## cubic ordered Ga0.25Al0.75N in #215, C substituting for N, 1 in 16
PBEsol results
remark: doubtful: the moment doesn't fit the electron count, so bands are partly filled on this k-mesh
total magnetization of the cell: 0.525 Bohr magnetons
highest spin magnetic moment among all atomic sites: 0.116 Bohr magnetons

## NbP2 in C2/m, neutral P vacancy (4-fold site), 36-atom cell
PBE0 results
remark: doubtful
total magnetization of the cell: 0.500 Bohr magnetons
highest spin magnetic moment among all atomic sites: 0.126 Bohr magnetons